First-principles data

Crystal, Case, Theory, Remark, Result
the reaction MoH2(EtCp)2* → MoH2(EtCp)* + (EtCp)* on Mo(110), -, harmonic transition-state theory on rev-vdW-DF2, this method missed its lab check on barriers; it probably has a faster way to split, "log10 of the forward rate constant in s⁻¹ at 200 °C 8.8; log10 of the forward rate constant in s⁻¹ at 300 °C 9.5; log10 of the forward rate constant in s⁻¹ at 400 °C 10.0; log10 k_b (s⁻¹ per site, unit coverages) at 300 °C 5.9; reactive sticking coefficient at 300 °C (log10) 0.0"
bond scission of adsorbed CHCHCHCHCHO that gives CHCHCHCCHO* and H* on copper (111), -, harmonic transition-state theory on RPBE//rev-vdW-DF2, -, "log10 of the forward rate constant in s⁻¹ at 200 °C 4.2; log10 of the forward rate constant in s⁻¹ at 300 °C 5.7; log10 of the forward rate constant in s⁻¹ at 400 °C 6.8; log10 k_b (s⁻¹ per site, unit coverages) at 300 °C 7.9"
CCC* dissociation into C2* and C* on the Al-terminated γ-TiAl(110) surface, -, harmonic transition-state theory on rev-vdW-DF2, this method missed its lab check on barriers; the surface itself rearranges; a much lower path may exist, "log10 of the forward rate constant in s⁻¹ at 200 °C -3.0; log10 of the forward rate constant in s⁻¹ at 300 °C -0.1; log10 of the forward rate constant in s⁻¹ at 400 °C 1.9; log10 k_b (s⁻¹ per site, unit coverages) at 300 °C 3.4"
CHCCHC(ads) → CCHC(ads) + CH(ads) on Rh(111), -, harmonic transition-state theory on r2SCAN+rVV10//rev-vdW-DF2, the same calculation in rev-vdW-DF2 missed its lab check on barriers; a much lower path may exist; the slab's lower magnetic state isn't used, "log10 of the forward rate constant in s⁻¹ at 200 °C -0.9; log10 of the forward rate constant in s⁻¹ at 300 °C 1.5; log10 of the forward rate constant in s⁻¹ at 400 °C 3.2; log10 k_b (s⁻¹ per site, unit coverages) at 300 °C 1.3"
*Al(CH₃CH(CH₂)CH₃)2 + *CuCl → *Al(CH₃CH(CH₂)CH₃)2Cl + *Cu over θ-CuAl₂(001) (Al-terminated), -, harmonic transition-state theory on optB88-vdW//rev-vdW-DF2, the same calculation in rev-vdW-DF2 missed its lab check on barriers; the saddle has no imaginary mode on a rigid slab; the surface itself rearranges, base-10 logarithm of the per-site forward rate constant in s⁻¹ at 200 °C and unit coverages 6.6; base-10 logarithm of the per-site forward rate constant in s⁻¹ at 300 °C and unit coverages 7.5; base-10 logarithm of the per-site forward rate constant in s⁻¹ at 400 °C and unit coverages 8.1
reaction SiH2Cl* → SiHCl* + H* on Si-terminated ZrSi2(021) (axes c < a < b), -, harmonic transition-state theory on RPBE//rev-vdW-DF2, -, "log10 of the forward rate constant in s⁻¹ at 200 °C 6.7; log10 of the forward rate constant in s⁻¹ at 300 °C 7.8; log10 of the forward rate constant in s⁻¹ at 400 °C 8.5; log10 k_b (s⁻¹ per site, unit coverages) at 300 °C 4.7"
SiH₂CH₃(ads) → CH₃(ads) + SiH₂(ads) on Ru(0001), -, harmonic transition-state theory on optB88-vdW//rev-vdW-DF2, "the same calculation in rev-vdW-DF2 missed its lab check on barriers; a bond is so stretched that an adsorbate may be little more than its pieces; the barrier may be far too high, as the path may not begin at the reactant's lowest pose", log10 of the forward rate constant in s⁻¹ at 200 °C 0.9; log10 of the forward rate constant in s⁻¹ at 300 °C 2.8; log10 of the forward rate constant in s⁻¹ at 400 °C 4.2
reaction IrCp(CO)2* → Ir(CO)2* + (Cp)* on Ir(111), -, harmonic transition-state theory on optB88-vdW//rev-vdW-DF2, the same calculation in rev-vdW-DF2 missed its lab check on barriers, "log10 of the forward rate constant in s⁻¹ at 200 °C 8.7; log10 of the forward rate constant in s⁻¹ at 300 °C 9.5; log10 of the forward rate constant in s⁻¹ at 400 °C 10.0; log10 k_b (s⁻¹ per site, unit coverages) at 300 °C 6.7; reactive sticking coefficient at 300 °C (log10) 0.0"
CH₃NH(ads) → CH₃(ads) + NH(ads) on Al₃Ti(110) with Al termination, -, harmonic transition-state theory on RPBE//rev-vdW-DF2, -, "log10 of the forward rate constant in s⁻¹ at 200 °C -5.1; log10 of the forward rate constant in s⁻¹ at 300 °C -1.8; log10 of the forward rate constant in s⁻¹ at 400 °C 0.6; log10 k_b (s⁻¹ per site, unit coverages) at 300 °C -6.7"
SiClI₂* → SiClI* + I* on the Si-terminated Mo₃Si(110) surface, -, harmonic transition-state theory on r2SCAN+rVV10//rev-vdW-DF2, the same calculation in rev-vdW-DF2 missed its lab check on barriers, "log10 of the forward rate constant in s⁻¹ at 200 °C 10.6; log10 of the forward rate constant in s⁻¹ at 300 °C 11.0; log10 of the forward rate constant in s⁻¹ at 400 °C 11.2; log10 k_b (s⁻¹ per site, unit coverages) at 300 °C 11.0"
bond scission of adsorbed (CH₃)₃CNH that gives (CH₃)₃CN* and H* on tungsten (110), -, harmonic transition-state theory on rev-vdW-DF2, this method missed its lab check on barriers, "log10 of the forward rate constant in s⁻¹ at 200 °C 11.5; log10 of the forward rate constant in s⁻¹ at 300 °C 11.8; log10 of the forward rate constant in s⁻¹ at 400 °C 12.1; log10 k_b (s⁻¹ per site, unit coverages) at 300 °C -0.1"
the reaction AlCl3F* → AlCl2F* + Cl* on Al-terminated Al3Ta(110), -, harmonic transition-state theory on RPBE//rev-vdW-DF2, -, "log10 of the forward rate constant in s⁻¹ at 200 °C 12.5; log10 of the forward rate constant in s⁻¹ at 300 °C 12.5; log10 of the forward rate constant in s⁻¹ at 400 °C 12.5; log10 k_b (s⁻¹ per site, unit coverages) at 300 °C 9.5"
elementary step SiClF₂* → SiClF* + F* on Si-terminated MoSi₂(101̄1) (hexagonal phase), -, harmonic transition-state theory on rev-vdW-DF2, this method missed its lab check on barriers, "log10 of the forward rate constant in s⁻¹ at 200 °C 11.8; log10 of the forward rate constant in s⁻¹ at 300 °C 11.9; log10 of the forward rate constant in s⁻¹ at 400 °C 12.0; log10 k_b (s⁻¹ per site, unit coverages) at 300 °C 10.7"
H loss from CH₃CH₂CH₂* to give CH₃CHCH₂* and H* on the N-terminated (101̄1) facet of epsilon-TaN, -, harmonic transition-state theory on optB88-vdW//rev-vdW-DF2, the same calculation in rev-vdW-DF2 missed its lab check on barriers, "log10 of the forward rate constant in s⁻¹ at 200 °C 11.3; log10 of the forward rate constant in s⁻¹ at 300 °C 11.7; log10 of the forward rate constant in s⁻¹ at 400 °C 11.9; log10 k_b (s⁻¹ per site, unit coverages) at 300 °C 4.1"
SiIN(C(CH₃)(NCH(CH₃)₂))(CH(CH₃)₂)* → iPr-amd* + SiI* on the Ni-terminated δ-Ni₂Si(100) surface (axes b < a < c), "iPr-amd: N,N'-diisopropylacetamidinate", harmonic transition-state theory on rev-vdW-DF2, "this method missed its lab check on barriers; the surface itself rearranges; the barrier may be too low, as DFT didn't follow the whole path", log10 of the forward rate constant in s⁻¹ at 200 °C 3.9; log10 of the forward rate constant in s⁻¹ at 300 °C 5.4; log10 of the forward rate constant in s⁻¹ at 400 °C 6.4
reaction Ru(acac)3* → Ru(acac)2* + acac* on Al-terminated RuAl(100) precovered with 1.2 acac per nm², "1.61 nm² cell, acac: acetylacetonate", harmonic transition-state theory on optB88-vdW//rev-vdW-DF2, "the same calculation in rev-vdW-DF2 missed its lab check on clean surfaces' barriers; the path may rise further; only an estimate, as no saddle converged; may be too fast, as any rise to the separated fragments isn't counted", log10 of the forward rate constant in s⁻¹ at 200 °C 12.2; log10 of the forward rate constant in s⁻¹ at 300 °C 12.2; log10 of the forward rate constant in s⁻¹ at 400 °C 12.2